Crystal, Symmetry, Theory, Remark, Result
Ge6Mg5O24Zn7, P1, r2SCAN+D3(BJ)-ATM, -, ε∞ (isotropic average) 2.996; orientationally averaged refractive index in the long-wavelength limit 1.731
ordered Rb0.5Li0.5Cl, P4/nmm, GGA-PBEsol, -, ε∞ (isotropic average) 2.617; orientationally averaged refractive index in the long-wavelength limit 1.618
RbK2Cl3, Immm, GGA-PBEsol, -, ε∞ (isotropic average) 2.388; orientationally averaged refractive index in the long-wavelength limit 1.545
HfMoO5, C2/c, GGA-PBEsol, doubtful: it relaxed to a cell whose proportions differ from the given one's by over 8%, ε∞ (isotropic average) 3.874; orientationally averaged refractive index in the long-wavelength limit 1.968
CsLiCuAgBr4, C2, GGA-PBEsol, -, ε∞ (isotropic average) 3.479; orientationally averaged refractive index in the long-wavelength limit 1.865
AgAl2CuS2Te2, P1, GGA-PBEsol, doubtful, ε∞ (isotropic average) 8.384; orientationally averaged refractive index in the long-wavelength limit 2.896
Sr2CaO3, P-3m1, HLE16, -, ε∞ (isotropic average) 3.269; orientationally averaged refractive index in the long-wavelength limit 1.808; optical birefringence (extraordinary minus ordinary) 0.001
GePt4Si2SnZr4, Pm, GGA-PBEsol, doubtful, ε∞ (isotropic average) 16.74; orientationally averaged refractive index in the long-wavelength limit 4.092
O6Ra2SbSc, Fm-3m, GGA-PBEsol, -, ε∞ (isotropic average) 4.735; orientationally averaged refractive index in the long-wavelength limit 2.176; optical birefringence (extraordinary minus ordinary) 0.000
ordered Sn0.75Si0.25O2, P3m1, EV93, -, ε∞ (isotropic average) 2.330; orientationally averaged refractive index in the long-wavelength limit 1.526; optical birefringence (extraordinary minus ordinary) 0.008
Br2Cl4KMgSb, C2, GGA-PBEsol, -, ε∞ (isotropic average) 3.359; orientationally averaged refractive index in the long-wavelength limit 1.833
Ag2Cl6Hf, P-31m, LDA, -, ε∞ (isotropic average) 3.716; orientationally averaged refractive index in the long-wavelength limit 1.928; optical birefringence (extraordinary minus ordinary) -0.285